Calculated properties

CsRb$_2$InCl$_6$ (R3) / HSE06 / computed E$_g$ (direct) 5.289 eV
NbGaF$_6$ (P312) / r²SCAN (remark: doubtful: it relaxed to a cell whose proportions differ from the given one's by over 8%) / bulk elastic modulus 12 GPa
BaMgLi2V2O8 (P-3) / HSE06 / computed E$_g$ (direct) 5.726 eV
calcium nickel nitride (P4$_2$/mmc) / SevenNet-0 (machine-learned potential) (remark: without LO-TO splitting) / ω$_{max}$(Γ) 827 1/cm
LaIrAsO (P4/nmm) / MACE-MPA-0 (machine-learned potential) / bulk elastic modulus 117 GPa
Cd$_2$Zn$_3$S$_4$Te (R3m) / HSE06 / computed E$_g$ (direct) 0.471 eV
SrBi$_2$O$_4$ (C2/m) / rVV10 (remark: without LO-TO splitting) / ω$_{max}$(Γ) 627 1/cm
LaPdPt$_4$ (Cmmm) / r²SCAN / near-Fermi-level density of states (DOS, window half-width ≈ 0.2 eV) 0.719 states/eV per atom
BaPtGaSn$_2$ (I4mm) / PBEsol / lowest q = 0 optical phonon frequency ν$_{opt}$ (minus sign if imaginary) 66.97 1/cm / phonon resistivity ρ$_{ph}$ perpendicular to c at T = 300 K 26.50 uOhm cm / phonon-limited resistivity along the c axis at 300 K 19.39 uOhm cm / electron-phonon coupling parameter 0.332 / electron MFP at 300 K 11.46 nm
InAlPSb (P2$_1$/m) / r²SCAN / formation enthalpy -0.2 eV atom⁻¹
Ir$_5$Al$_4$Ge (P4/mmm), uniaxial strain ε = -1% along [110] / r²SCAN (remark: doubtful: the k-mesh, or the interpolation on it, may be too coarse; without LO-TO splitting) / ω$_{max}$(Γ) 433 1/cm
NbMoN (P4/nmm) / vdW-DF3-opt2 / formation enthalpy -0.9 eV atom⁻¹
Sr$_2$CaSbBr$_3$ (P4/mmm) / r²SCAN / cell volume per atom 36 Å³ per atom
CoPtSe$_4$ (P2/m), uniaxial strain ε = +1.5% along [010] / r²SCAN / near-Fermi-level density of states (DOS, window half-width ≈ 0.2 eV) 0.284 states/eV per atom
Sr3CaSiGeO8 (C2) / HSE06 / highest Gamma-point phonon wavenumber of the calculated cell 894.3 1/cm / ΔE$_{mix}$ vs. F222 Sr$_4$SiGeO$_8$ and F222 Ca$_4$SiGeO$_8$ 8.867 meV per atom
cobalt metaborate (C2/c) / PBEsol (remark: not the ground state; doubtful: the gap is so narrow that the bands may be crossed or inverted) / computed band gap E$_g$ 0.0 eV
Cd3STe2 (Imm2), -3% biaxial strain in the (001) plane, other dimensions held / Stillinger-Weber (force field) / lowest q = 0 optical phonon frequency ν$_{opt}$ (minus sign if imaginary) 68.10 1/cm
Nb$_2$TiSiC$_4$ (P3m1), +2.4% uniaxial deformation along [11$\bar{2}$0], cell otherwise fixed / r²SCAN / mean nearest-neighbour distance 2.006 Å / shortest Nb nearest-neighbour distance 2.070 Å / distance from niobium to the furthest atom in its first coordination sphere 2.104 Å
FeZnSn$_2$O$_6$ (R3) / AM05 / near-Fermi-level density of states (DOS, window half-width ≈ 0.2 eV) 0.553 states/eV per atom / DOS spin polarization near E$_F$ -96.12 % / largest on-site spin moment 3.635 μB
Ga$_3$NAs$_2$ (P3m1), (10$\bar{1}$0) plane strained biaxially by +2.4% / HSE06 / near-Fermi-level density of states (DOS, window half-width ≈ 0.2 eV) 0.061 states/eV per atom / E(ε) − E(0) 10.50 meV per atom / average in-plane stress (tensile positive) 3.646 GPa
Sn$_5$Si$_2$C (P3m1) / r²SCAN+SOC / near-Fermi-level density of states (DOS, window half-width ≈ 0.2 eV) 0.176 states/eV per atom
In2Ga2S3Se (R3m), +2% biaxial strain in the (0001) plane / rVV10 / E(ε) − E(0) 5.591 meV per atom / average in-plane stress (tensile positive) 1.675 GPa
Lu$_7$InO$_{12}$ (Pm) / r²SCAN / cell volume per atom 12 Å³ per atom
MoAu$_3$ (P6$_3$/mmc), at the lattice parameters of MoIr$_3$ / PBEsol / room-temperature resistivity 39 uOhm cm